DFT results

Formula; System; Theory; Remark; Initial-state Zn 1s binding-energy shift (relative to its element's mean in the defect-free film) [eV]; Initial-state Zn 1s binding-energy shift (relative to the same atom without the defect) [eV]
a-In-Zn-O (cation ratio In:Zn = 1:5); "Zn atom (bonded to 4 O; 3.84 Å from the defect) (the higher in shift of 2 such) at interstitial H (charge -1; as a hydroxyl; nearest metals Zn at 2.0 Å, Zn at 2.3 Å, Zn at 2.5 Å, Zn at 2.5 Å and Zn at 2.8 Å)"; r2SCAN; "not checked against measurements; a learned potential made the glass; it may ionize in a larger cell; metals trap two of the electrons, and in HSE06 such forms are almost never as stable as charge +1; without the cell's charged background, about 0.2 eV higher per unit of positive charge; with the core hole its sign may differ"; 0.35; 0.12
a-In–Ga–Zn–O with cation ratio In:Ga:Zn = 1:1:2; "Zn atom (bonded to 4 O; 3.32 Å from the defect) at an O vacancy with one H 3.7 Å away (charge -1; as H on metal; the missing O was bonded to 2 Ga and 1 Zn; the metals nearest to the vacant site are Zn at 1.4 Å, In at 1.9 Å, Zn at 2.3 Å, Ga at 3.0 Å and Zn at 3.3 Å)"; r2SCAN; "not checked against measurements; a learned potential made the glass; metals trap two of the electrons, and in HSE06 such forms are almost never as stable as charge +1; without the cell's charged background, about 0.2 eV higher per unit of positive charge; with the core hole its sign may differ"; -0.12; -0.03
a-Ga-Zn-O (cation ratio Ga:Zn = 1:2); "Zn atom (bonded to 5 O; 3.94 Å from the defect) at an O vacancy (charge 0; the missing O was bonded to 1 Ga and 3 Zn; nearest metals Ga at 1.4 Å, Zn at 1.6 Å, Zn at 2.2 Å, Zn at 2.3 Å and Zn at 3.2 Å)"; r2SCAN; "not checked against measurements; a learned potential made the glass; with the core hole its sign may differ"; -0.03; -0.11
a-In–Ga–Zn–O with cation ratio In:Ga:Zn = 1:1:4; "Zn atom (bonded to 4 O; 2.35 Å from the defect) at an O vacancy holding one H (charge -1; as H on metal; the missing O was bonded to 1 In and 2 Zn; nearest metals Zn at 1.6 Å, Zn at 1.8 Å, In at 1.8 Å, Zn at 2.8 Å and In at 2.9 Å)"; r2SCAN; "not checked against measurements; a learned potential made the glass; metals trap two of the electrons, and in HSE06 such forms are almost never as stable as charge +1; without the cell's charged background, about 0.2 eV higher per unit of positive charge; with the core hole its sign may differ"; -0.30; -0.33
amorphous In-Zn oxide (In:Zn = 1:3); "Zn atom (bonded to 4 O; 2.95 Å from the defect) at an O vacancy with one H 3.7 Å away (charge -1; as H on metal; the missing O was bonded to 4 Zn; the metals nearest to the vacant site are Zn at 1.3 Å, Zn at 1.7 Å, Zn at 1.7 Å, Zn at 2.8 Å and In at 3.3 Å)"; r2SCAN; "not checked against measurements; a learned potential made the glass; it may ionize in a larger cell; metals trap two of the electrons, and in HSE06 such forms are almost never as stable as charge +1; includes a lasting rearrangement of the glass; without the cell's charged background, about 0.2 eV higher per unit of positive charge; with the core hole its sign may differ"; -0.37; -0.07
a-In–Ga–Zn–O with cation ratio In:Ga:Zn = 5:1:3; "Zn atom (bonded to 4 O; 2.76 Å from the defect) at an O vacancy (charge +2; the missing O was bonded to 2 In and 2 Zn; nearest metals In at 2.1 Å, Zn at 2.2 Å, In at 2.6 Å, Zn at 2.8 Å and In at 3.4 Å)"; r2SCAN; "not checked against measurements; a learned potential made the glass; without the cell's charged background, about 0.2 eV higher per unit of positive charge; with the core hole its sign may differ"; 0.20; 0.30
a-Ga-Zn-O (cation ratio Ga:Zn = 2:1); "Zn atom (with a share of the trapped electrons; neighbours O at 1.98, 2.04 and 2.09 Å; nearest metal Ga at 2.35 Å; 1.25 Å from the defect) at an O vacancy with one H 4.1 Å away (charge -1; as H on metal; the missing O was bonded to 2 Ga and 1 Zn; the metals nearest to the vacant site are Zn at 1.3 Å, Ga at 1.4 Å, Ga at 2.5 Å, Ga at 3.3 Å and Ga at 3.7 Å)"; r2SCAN; "not checked against measurements; a learned potential made the glass; metals trap two of the electrons; includes a lasting rearrangement of the glass; without the cell's charged background, about 0.2 eV higher per unit of positive charge; with the core hole its sign may differ"; -0.03; 0.12
amorphous Ga-Zn oxide (Ga:Zn = 1:5); "Zn atom (bonded to 3 O; 3.47 Å from the defect) at interstitial H (charge -1; as H on metal; nearest metals Zn at 1.7 Å, Zn at 1.8 Å, Zn at 2.8 Å, Zn at 3.3 Å and Zn at 3.4 Å)"; r2SCAN; "not checked against measurements; a learned potential made the glass; usually not the lowest form at this charge; without the cell's charged background, about 0.2 eV higher per unit of positive charge; with the core hole its sign may differ"; 0.15; 0.02
a-In–Ga–Zn–O with cation ratio In:Ga:Zn = 5:1:6; "Zn atom (bonded to 3 O and 1 H; to 4 O without the defect; 1.74 Å from the defect) at an O vacancy holding two H (charge 0; as two H on metals; the missing O was bonded to 4 Zn; nearest metals Zn at 1.9 Å, Zn at 1.9 Å, Zn at 1.9 Å, Zn at 2.2 Å and Ga at 3.5 Å)"; r2SCAN; "not checked against measurements; a learned potential made the glass; with the core hole its sign may differ"; 0.87; 0.81
amorphous Ga-Zn oxide (Ga:Zn = 1:1); "Zn atom (bonded to 4 O; 2.40 Å from the defect) at interstitial H (charge -1; as a hydroxyl; nearest metals Zn at 2.3 Å, Zn at 2.4 Å, Ga at 2.6 Å, Zn at 2.9 Å and Ga at 2.9 Å)"; r2SCAN; "not checked against measurements; a learned potential made the glass; metals trap two of the electrons; includes a lasting rearrangement of the glass; without the cell's charged background, about 0.2 eV higher per unit of positive charge; with the core hole its sign may differ"; -0.03; 0.08
a-In-Zn-O (cation ratio In:Zn = 2:1); "Zn atom (bonded to 3 O; to 4 O without the defect; 3.73 Å from the defect) at interstitial H (charge -1; as a hydroxyl; nearest metals In at 2.4 Å, In at 2.7 Å, In at 2.7 Å, In at 2.8 Å and Zn at 2.8 Å)"; r2SCAN; "not checked against measurements; a learned potential made the glass; the structure isn't a minimum in HSE06; it may ionize in a larger cell; metals trap two of the electrons, and in HSE06 such forms are almost never as stable as charge +1; without the cell's charged background, about 0.2 eV higher per unit of positive charge; with the core hole its sign may differ"; 0.63; 0.83
a-In–Ga–Zn–O with cation ratio In:Ga:Zn = 3:1:2; "Zn atom (bonded to 5 O; 3.51 Å from the defect) at an O vacancy with one H 2.8 Å away (charge -1; as H on metal; the missing O was bonded to 1 In, 1 Ga and 2 Zn; the metals nearest to the vacant site are Ga at 1.5 Å, In at 1.8 Å, Zn at 2.7 Å, Zn at 2.9 Å and Zn at 3.0 Å)"; r2SCAN; "not checked against measurements; a learned potential made the glass; it may ionize in a larger cell; metals trap two of the electrons, and in HSE06 such forms are almost never as stable as charge +1; without the cell's charged background, about 0.2 eV higher per unit of positive charge; with the core hole its sign may differ"; -0.56; -0.17
a-In–Ga–Zn–O with cation ratio In:Ga:Zn = 1:3:2; "Zn atom (bonded to 4 O; to 5 O without the defect; 2.27 Å from the defect) at an O vacancy (charge 0; the missing O was bonded to 2 Ga and 2 Zn; nearest metals Zn at 1.5 Å, Ga at 1.5 Å, Zn at 2.3 Å, Ga at 2.3 Å and Ga at 3.5 Å)"; r2SCAN; "not checked against measurements; a learned potential made the glass; with the core hole its sign may differ"; 0.66; 0.36
a-In-Zn-O (cation ratio In:Zn = 1:1); "Zn atom (bonded to 3 O and 1 H; to 4 O without the defect; 1.78 Å from the defect) at an O vacancy with one H 2.3 Å away (charge -1; as H on metal; the missing O was bonded to 1 In and 3 Zn; the metals nearest to the vacant site are In at 1.9 Å, Zn at 2.0 Å, Zn at 2.2 Å, Zn at 2.2 Å and In at 3.0 Å)"; r2SCAN; "not checked against measurements; a learned potential made the glass; it may ionize in a larger cell; metals trap two of the electrons, and in HSE06 such forms are almost never as stable as charge +1; without the cell's charged background, about 0.2 eV higher per unit of positive charge; with the core hole its sign may differ"; 0.54; 0.32
a-In–Ga–Zn–O with cation ratio In:Ga:Zn = 2:1:3; "Zn atom (bonded to 4 O; to 5 O without the defect; 2.44 Å from the defect) at an O vacancy (charge 0; the missing O was bonded to 1 Ga and 3 Zn; nearest metals Ga at 1.6 Å, Zn at 1.7 Å, Zn at 1.9 Å, Zn at 2.4 Å and Zn at 3.4 Å)"; r2SCAN; "not checked against measurements; a learned potential made the glass; with the core hole its sign may differ"; -0.01; 0.24
a-In–Ga–Zn–O with cation ratio In:Ga:Zn = 1:2:1; "Zn atom (bonded to 5 O; to 4 O without the defect; 3.97 Å from the defect) at an O vacancy (charge 0; the missing O was bonded to 1 In, 1 Ga and 1 Zn; nearest metals Ga at 1.6 Å, Zn at 1.8 Å, In at 2.5 Å, Zn at 3.2 Å and Ga at 3.3 Å)"; r2SCAN; "not checked against measurements; a learned potential made the glass; with the core hole its sign may differ"; -0.20; 0.01
a-In–Ga–Zn–O with cation ratio In:Ga:Zn = 1:4:1; "Zn atom (neighbours O at 1.93, 1.98 and 2.00 Å; H at 1.70 Å; nearest metal Ga at 2.98 Å; 1.7 Å from the defect) at an O vacancy holding one H (charge -1; as H on metal; the missing O was bonded to 2 Ga and 1 Zn; nearest metals Ga at 1.3 Å, Ga at 1.7 Å, Zn at 2.1 Å, Ga at 3.0 Å and Ga at 3.5 Å)"; r2SCAN; "not checked against measurements; a learned potential made the glass; metals trap two of the electrons, and in HSE06 such forms are almost never as stable as charge +1; without the cell's charged background, about 0.2 eV higher per unit of positive charge; with the core hole its sign may differ"; 0.48; 0.79
amorphous In-Ga-Zn oxide (In:Ga:Zn = 1:3:6); "Zn atom (with a share of the trapped electrons; neighbours O at 1.97, 2.08 and 2.19 Å; nearest metal Ga at 2.56 Å; 1.3 Å from the defect) at an O vacancy (charge 0; the missing O was bonded to 1 Ga and 2 Zn; nearest metals Zn at 1.3 Å, Ga at 1.6 Å, Ga at 2.8 Å, Zn at 2.9 Å and Zn at 3.4 Å)"; r2SCAN; "not checked against measurements; a learned potential made the glass; with the core hole its sign may differ"; 0.68; 0.94
a-In–Ga–Zn–O with cation ratio In:Ga:Zn = 10:1:1; "Zn atom (bonded to 5 O; to 4 O without the defect; 3.37 Å from the defect) at an O vacancy holding two H (charge 0; as two H on metals; the missing O was bonded to 3 In and 1 Ga; nearest metals Ga at 1.8 Å, In at 2.3 Å, In at 2.4 Å, In at 2.5 Å and In at 3.6 Å)"; r2SCAN; "not checked against measurements; a learned potential made the glass; includes a lasting rearrangement of the glass; with the core hole its sign may differ"; -0.42; -0.46
a-In-Zn-O (cation ratio In:Zn = 1:2); "Zn atom (neighbours O at 1.98, 1.99 and 2.01 Å; H at 1.76 Å; nearest metal Zn at 2.96 Å; 1.76 Å from the defect) at an O vacancy holding two H (charge +2; as one H on metal and a hydroxyl; the missing O was bonded to 1 In and 3 Zn; nearest metals Zn at 1.9 Å, Zn at 2.0 Å, In at 2.2 Å, Zn at 2.2 Å and Zn at 2.8 Å)"; r2SCAN; "not checked against measurements; a learned potential made the glass; without the cell's charged background, about 0.2 eV higher per unit of positive charge; with the core hole its sign may differ"; 0.76; 0.46
a-In–Ga–Zn–O with cation ratio In:Ga:Zn = 2:1:2; "Zn atom (bonded to 4 O; 3.93 Å from the defect) at interstitial H (charge -1; as a hydroxyl; nearest metals In at 2.7 Å, Zn at 2.7 Å, Zn at 2.7 Å, Ga at 2.9 Å and Zn at 3.0 Å)"; r2SCAN; "not checked against measurements; a learned potential made the glass; metals trap two of the electrons, and in HSE06 such forms are almost never as stable as charge +1; includes a lasting rearrangement of the glass; without the cell's charged background, about 0.2 eV higher per unit of positive charge; with the core hole its sign may differ"; 0.02; -0.13
a-In–Ga–Zn–O with cation ratio In:Ga:Zn = 4:2:3; "Zn atom (bonded to 3 O and 1 H; to 4 O without the defect; 1.59 Å from the defect) at an O vacancy holding one H (charge -1; as H on metal; the missing O was bonded to 1 In, 1 Ga and 2 Zn; nearest metals Zn at 1.6 Å, Ga at 1.7 Å, Zn at 2.0 Å, In at 2.6 Å and Zn at 3.2 Å)"; r2SCAN; "not checked against measurements; a learned potential made the glass; it may ionize in a larger cell; metals trap two of the electrons, and in HSE06 such forms are almost never as stable as charge +1; without the cell's charged background, about 0.2 eV higher per unit of positive charge; with the core hole its sign may differ"; 0.62; 0.72
a-InGaZnO4 at a low density of 4.75 g/cm³; "Zn atom (bonded to 4 O; 2.98 Å from the defect) at an O vacancy (charge +2; the missing O was bonded to 1 In, 1 Ga and 2 Zn; nearest metals Zn at 1.9 Å, Ga at 2.2 Å, In at 2.6 Å, Zn at 2.7 Å and Zn at 3.0 Å)"; r2SCAN; "not checked against measurements; a learned potential made the glass; includes a lasting rearrangement of the glass; without the cell's charged background, about 0.2 eV higher per unit of positive charge; with the core hole its sign may differ"; 0.27; -0.33
a-In–Ga–Zn–O with cation ratio In:Ga:Zn = 3:2:1; "Zn atom (neighbours O at 1.95, 1.98, 2.16 and 2.28 Å; H at 1.77 Å; nearest metal In at 3.10 Å; 1.77 Å from the defect) at interstitial H (charge -1; as H on metal; nearest metals Zn at 1.8 Å, In at 1.8 Å, In at 2.7 Å, Zn at 3.3 Å and Zn at 3.3 Å)"; r2SCAN; "not checked against measurements; a learned potential made the glass; usually not the lowest form at this charge; without the cell's charged background, about 0.2 eV higher per unit of positive charge; with the core hole its sign may differ"; 0.08; -0.10
a-Ga-Zn-O (cation ratio Ga:Zn = 5:1); "Zn atom (bonded to 4 O and 1 H; to 4 O without the defect; 2.06 Å from the defect) at interstitial H (charge -1; as H on metal; nearest metals Ga at 1.5 Å, Zn at 2.1 Å, Ga at 2.5 Å, Ga at 2.8 Å and Ga at 2.9 Å)"; r2SCAN; "not checked against measurements; a learned potential made the glass; usually not the lowest form at this charge; without the cell's charged background, about 0.2 eV higher per unit of positive charge; with the core hole its sign may differ"; -0.14; 0.16